amorphous In-Ga-Zn oxide (In:Ga:Zn = 2:2:1), O atom (bonded to 3 In at 2.02 to 2.10 Å), defect-free, quenched sample 4 by HSE06 on r2SCAN geometries (remark: such values missed their lab check; a learned potential made the glass) → ¹⁷O quadrupole coupling constant (C_Q) 4.53 MHz